Simulation summary

According to rev-vdW-DF2, chromium(III) fluoride (CrF₃) (R3̄c) has a calculated smallest direct band-gap energy Eg,dir of 1.79 eV.